{"compound": "InSe3", "space_group": "P1", "method": "r²SCAN and r²SCAN+rVV10", "largest component of the Pockels tensor [pm/V]": 14.3, "maximum electro-optic figure of merit n³r [pm/V]": 342, "maximum n³r/ε with ε along the applied field [pm/V]": 25.8}
{"compound": "K2AgSb", "space_group": "Cmcm", "method": "r²SCAN+rVV10", "largest component of the Pockels tensor [pm/V]": 0.00, "maximum electro-optic figure of merit n³r [pm/V]": 0.00, "maximum n³r/ε with ε along the applied field [pm/V]": 0.00}
{"compound": "beta-PbO", "space_group": "Pbcm", "method": "r²SCAN+rVV10", "largest component of the Pockels tensor [pm/V]": 0.00, "maximum electro-optic figure of merit n³r [pm/V]": 0.00, "maximum n³r/ε with ε along the applied field [pm/V]": 0.00}
{"compound": "thiogallate-type CdAl2Se4", "method": "r²SCAN and r²SCAN+rVV10", "largest component of the Pockels tensor [pm/V]": 3.03, "maximum electro-optic figure of merit n³r [pm/V]": 40.2, "maximum n³r/ε with ε along the applied field [pm/V]": 4.77}